When C_i near the nitrided SiO2/4H-SiC(11-20) interface (2.3 Å into the 4H-SiC from interface 2, bonded to 1 C + 1 N + 1 Si at charge +2, bonded to 4 Si at charge -1, Fermi level at the VBM of 4H-SiC, against graphite) is calculated with HSE06 (remark: one site in one model; the defect moves or rebonds away from this site; not checked against measurements), the formation energy (charge +1) is 3.20 eV and the formation energy (charge 0) is 4.29 eV. We ran r2SCAN on a silicon vacancy close to the Si(001)/HfO2 interface (8.5 Å into the Si from interface 2, the lower (001) face of Si against HfO2, at a site bonded to 4 Si, Fermi level at the VBM of Si, against Si) (remark: one site in one model; not checked against measurements) and found that its formation energy (charge 0) is 3.89 eV and its formation energy (charge -1) is 4.38 eV. When SiH2CH3 adsorbed on the Si-precovered (2.6 nm⁻²), Ni/Si-terminated (111) surface of NiSi (1.16 nm² cell) is calculated with RPBE//rev-vdW-DF2 (remark: the same calculation in rev-vdW-DF2 missed its lab check on clean surfaces), the formation energy (against CH4(g), SiH4(g) and H2(g)) is 0.05 eV and the change in adsorption energy from the clean surface (positive if weaker) is 0.20 eV. We ran optB88-vdW//rev-vdW-DF2 on SiH2OC(CF3)(CHC(CF3)(O))/Rh(100) (remark: the same calculation in rev-vdW-DF2 missed its lab check; some starts fell apart, so it may be short-lived) and found that its formation energy (against H2O(g), CH4(g), SiH4(g), HF(g) and H2(g)) is 5.92 eV. We ran RPBE//rev-vdW-DF2 on AlClI3(ads) on NiAl(100) with Al termination (remark: the same calculation in rev-vdW-DF2 missed its lab check; an adsorbate has partly split; some starts fell apart, so it may be short-lived) and found that its formation energy (against Al(s), HCl(g), HI(g) and H2(g)) is -6.14 eV. We ran r2SCAN on Ga_Al point defect close to the interface of amorphous Al2O3 on amorphous InGa3Zn2O8 (0.2 Å into the amorphous InGa3Zn2O8 from interface 1, at a site bonded to 5 O, Fermi level at the VBM of amorphous InGa3Zn2O8, against α-Ga and fcc Al) (remark: one site in one model; not checked against measurements) and found that its formation energy (charge 0) is 3.04 eV. When SiHCl2 on iPr-dad-precovered Co/Si-terminated CoSi(100) (0.6 iPr-dad/nm²) (1.56 nm² cell, iPr-dad: 1,4-diisopropyl-1,4-diazabutadiene) is calculated with RPBE//rev-vdW-DF2 (remark: the same calculation in rev-vdW-DF2 missed its lab check on clean surfaces), the formation energy (against HCl(g), SiH4(g) and H2(g)) is -1.91 eV. We ran HISS on interstitial H near the HfO2/GaN(0001) interface (1.1 Å into the amorphous HfO2 from interface 1, the Ga face, (0001), of GaN against HfO2, bonded to 1 O at charge +1, bonded to 1 Ga + 1 Hf at charge -1, Fermi level at the VBM of GaN, against H2 molecules) (remark: one site in one model; its depth differs with its charge; not checked against measurements) and found that its formation energy (charge -1) is 4.47 eV. We ran rev-vdW-DF2 on PH2 adsorbed on θ-CuAl2(101) (Al/Cu-terminated) (remark: this method missed its lab check) and found that its formation energy (against PH3(g) and H2(g)) is -0.81 eV. We ran HISS on a near-interface Si vacancy, ZrO2/SiO2 on (001) Si (1.7 Å into the Si from interface 1, the upper (001) face of Si against SiO2, at a site bonded to 4 Si, Fermi level at the VBM of Si, against Si) (remark: one site in one model; a nearby site is lower; a lower state of another sort isn't counted; the defect moves or rebonds away from this site; includes a wider rearrangement of the stack; not checked against measurements) and found that its formation energy (charge +1) is 3.22 eV. We ran HSE06 on interstitial O near the orthorhombic Hf0.5Zr0.5O2(100)/amorphous Al2O3 interface (4.1 Å into the amorphous Al2O3 from interface 1, bonded to 3 Al at charge 0, bonded to 3 Al at charge -2, Fermi level at the VBM of orthorhombic Hf0.5Zr0.5O2, against O2 molecules) (remark: one site in one model; not checked against measurements) and found that its formation energy (charge -2) is 5.42 eV. When SiH2Cl adsorbed on Ni-terminated δ-Ni2Si(100) (axes b < a < c) precovered with 5.7 Cl per nm² (1.05 nm² cell) is calculated with r2SCAN+rVV10//rev-vdW-DF2 (remark: the same calculation in rev-vdW-DF2 missed its lab check on clean surfaces), the formation energy (against SiH4(g), HCl(g) and H2(g)) is -2.40 eV and the change in adsorption energy from the clean surface (positive if weaker) is 0.66 eV. When near-interfacial O_i defect in a SiO2/Si3N4 stack (0.5 Å into the amorphous SiO2 from interface 2, bonded to 2 Si at charge +2, bonded to 2 Si at charge -2, Fermi level at the VBM of amorphous Si3N4, against O2 molecules) is calculated with r2SCAN (remark: one site in one model; its depth differs with its charge; not checked against measurements), the formation energy (charge -2) is 1.87 eV. We ran rev-vdW-DF2 on CH3CHI adsorbed on Mo(110) precovered with 10.7 CO per nm² (1.12 nm² cell) (remark: this method missed its lab check on clean surfaces; the layer rearranges into a higher form than its reference, and a lower one may exist; an adsorbed state may be short-lived) and found that its formation energy (against CH4(g), HI(g) and H2(g)) is 2.19 eV. We ran RPBE//rev-vdW-DF2 on SiH3SiH2 on CH3-covered, Si-terminated NbSi2(10-12) (CH3 coverage 7.8 nm⁻²) (1.53 nm² cell) (remark: the same calculation in rev-vdW-DF2 missed its lab check on clean surfaces; the surface itself rearranges; the layer rearranges into a higher form than its reference, and a lower one may exist; may include a further rebuilding of the surface) and found that its formation energy (against SiH4(g) and H2(g)) is 0.70 eV. We ran r2SCAN on In_Hf point defect close to the interface of amorphous HfO2 on amorphous InGaZnO4 (0.4 Å into the amorphous HfO2 from interface 1, at a site bonded to 6 O, Fermi level at the VBM of amorphous InGaZnO4, against tetragonal In and hcp Hf) (remark: one site in one model; not converged with the cell's size; not checked against measurements) and found that its formation energy (charge 0) is 7.36 eV and its formation energy (charge -1) is 7.92 eV. We ran HISS on the As_Ga substitutional defect near the HfO2/GaAs(110) interface (1.1 Å into the GaAs from interface 2, the lower (110) face of GaAs against HfO2, at a site bonded to 3 As + 1 O, Fermi level at the VBM of GaAs, against grey As and α-Ga) (remark: one site in one model; includes a wider rearrangement of the stack; not converged with the cell's size; a hybrid's energy for a metal is a doubtful reference; not checked against measurements) and found that its formation energy (charge -1) is 3.77 eV. When SiH2Cl on PF3-covered, Si-terminated Mo3Si(110) (PF3 coverage 3.7 nm⁻²) (1.35 nm² cell) is calculated with RPBE//rev-vdW-DF2 (remark: the same calculation in rev-vdW-DF2 missed its lab check on clean surfaces), the formation energy (against SiH4(g), HCl(g) and H2(g)) is -0.61 eV and the change in adsorption energy from the clean surface (positive if weaker) is 0.75 eV. We ran optB88-vdW//rev-vdW-DF2 on AlH2(ads) on RuAl(110) with Al/Ru termination (remark: the same calculation in rev-vdW-DF2 missed its lab check) and found that its formation energy (against Al(s) and H2(g)) is -1.84 eV. When CH2OH on CH3/Ru(0001) at a precoverage of 5.9 CH3/nm² (1.02 nm² cell) is calculated with rev-vdW-DF2 (remark: this method missed its lab check on clean surfaces), the formation energy (against CH4(g), H2O(g) and H2(g)) is 0.98 eV and the change in adsorption energy from the clean surface (positive if weaker) is 0.20 eV. When SiH3SiH2 adsorbed on Si-terminated CoSi2(111) precovered with 5.4 Co per nm² (1.12 nm² cell) is calculated with r2SCAN+rVV10//rev-vdW-DF2 (remark: the same calculation in rev-vdW-DF2 missed its lab check on clean surfaces; may include the slab's own magnetism), the formation energy (against SiH4(g) and H2(g)) is -3.12 eV. When interstitial O near the interface of Al2O3 on 4H-SiC(0001) (5.2 Å into the amorphous Al2O3 from interface 2, the C face, (000-1), of 4H-SiC against Al2O3, bonded to 2 Al at charge 0, bonded to 3 Al at charge -2, Fermi level at the VBM of 4H-SiC, against O2 molecules) is calculated with HISS (remark: one site in one model; its depth differs with its charge; not checked against measurements), the formation energy (charge -2) is 1.40 eV. When Ir(CH2CHCH2)(CH2CHCH) on Ir(100) is calculated with rev-vdW-DF2 (remark: this method missed its lab check), the formation energy (against Ir(s), CH4(g) and H2(g)) is 3.80 eV. We ran r2SCAN on extra O atom at an interstitial site near the amorphous HfO2/amorphous In2O3 interface (1.4 Å into the amorphous In2O3 from interface 1, bonded to 2 In + 1 O at charge +2, bonded to 4 In at charge -2, Fermi level at the VBM of amorphous In2O3, against O2 molecules) (remark: one site in one model; not checked against measurements) and found that its formation energy (charge 0) is 0.66 eV. When CCHCH2CHCCHCHCO on Pt(111) is calculated with RPBE//rev-vdW-DF2 (remark: the same calculation in rev-vdW-DF2 missed its lab check), the formation energy (against CH4(g), H2O(g) and H2(g)) is 10.94 eV. When a near-interface Si vacancy, HfO2/SiO2 on (001) Si (7.2 Å into the Si from interface 1, the upper (001) face of Si against SiO2, at a site bonded to 4 Si, Fermi level at the VBM of Si, against Si) is calculated with HSE06 (remark: one site in one model; not checked against measurements), the formation energy (charge -2) is 5.67 eV. When AlH(CH3) adsorbed on the Al/Sc-terminated (111) surface of Al3Sc precovered with 2.5 Me-amd per nm² (2.03 nm² cell, Me-amd: N,N'-dimethylacetamidinate) is calculated with rev-vdW-DF2 (remark: this method missed its lab check on clean surfaces), the formation energy (against Al(s) and CH4(g)) is -0.18 eV. When Si on Hf's site near the interface of monoclinic HfO2(001) on amorphous SiO2 (3.9 Å into the monoclinic HfO2 from interface 1, at a site bonded to 7 O, Fermi level at the VBM of monoclinic HfO2, against Si and hcp Hf) is calculated with r2SCAN (remark: one site in one model; not checked against measurements), the formation energy (charge 0) is 4.22 eV, the formation energy (charge -1) is 8.37 eV and the formation energy (charge -2) is 12.52 eV. When extra O atom at an interstitial site near the amorphous HfO2/amorphous InGaZn4O7 interface (1.0 Å into the amorphous InGaZn4O7 from interface 2, bonded to 2 O at charge +2, bonded to 2 Hf + 1 Zn at charge -2, Fermi level at the VBM of amorphous InGaZn4O7, against O2 molecules) is calculated with r2SCAN (remark: one site in one model; the defect moves or rebonds away from this site; not checked against measurements), the formation energy (charge 0) is 0.63 eV. When adsorbed CH3C(C)C(C)CH3 on the mixed Ru/Si-terminated (110) surface of CsCl-type RuSi with a precoverage of 14.4 Si atoms per nm² (0.97 nm² cell) is calculated with RPBE//rev-vdW-DF2 (remark: the same calculation in rev-vdW-DF2 missed its lab check on clean surfaces; the surface itself rearranges; the layer rearranges into a higher form than its reference, and a lower one may exist), the formation energy (against CH4(g) and H2(g)) is 7.71 eV and the change in adsorption energy from the clean surface (positive if weaker) is -0.60 eV. We ran HISS on an O vacancy near the interface of amorphous Al2O3 on ZnO(11-20) (0.5 Å into the ZnO from interface 1, at a site bonded to 1 Al + 3 Zn, Fermi level at the VBM of ZnO, against O2 molecules) (remark: one site in one model; not checked against measurements) and found that its formation energy (charge +2) is -0.36 eV, its formation energy (charge +1) is 2.56 eV and its formation energy (charge 0) is 5.12 eV. When interstitial O near the interface of amorphous HfO2 on amorphous Al2O3 (3.1 Å into the amorphous HfO2 from interface 1, bonded to 2 Hf + 1 O at charge +2, bonded to 3 Hf at charge -2, Fermi level at the VBM of amorphous HfO2, against O2 molecules) is calculated with HISS (remark: one site in one model; not converged with the cell's size; not checked against measurements), the formation energy (charge +2) is -1.76 eV.